Computed values

Compound & Symmetry & System & Functional & Formation energy [eV atom⁻¹] & measured \\
\hline
Au₂N₂TaTi₂ & P6₃/mmc & - & r²SCAN & -1.02 & - \\
Fe₂O₅Y & Pbam & - & r²SCAN+U & -2.29 & - \\
La₈Li₂O₂₆Si₆ & P-6 & - & r²SCAN & -3.31 & - \\
zinc blende indium monoantimonide & - & - & r²SCAN+rVV10 & -0.20 & formation enthalpy = -30.5 kJ/mol (298.15 K) \\
Al₂C₄HfSc₂ & R-3m & - & r²SCAN & -0.70 & - \\
LuScC & R3m & - & r²SCAN+D4 & -0.53 & - \\
ErPt6Ga3 & R-3c & - & r²SCAN & -0.89 & - \\
I₂La₂N & R-3m & - & r²SCAN+rVV10 & -1.62 & - \\
CeSb₂U & P4/mmm & - & r²SCAN & -1.01 & - \\
BaO₂Sr & P4/mmm & - & r²SCAN & -2.81 & - \\
CuSbSe & Cm & - & r²SCAN & -0.14 & - \\
CaO₂Y & P4/nmm & - & r²SCAN & -3.12 & - \\
CaHfSb₂ & R-3m & - & r²SCAN & -0.91 & - \\
MnSbTa & F-43m & - & r²SCAN & -0.04 & - \\
PdPtSe₂ & Pmna & - & r²SCAN & -0.37 & - \\
O₁₂Rb₇Sc₆ & P-62m & non-spin-polarized & r²SCAN+rVV10 & -2.83 & - \\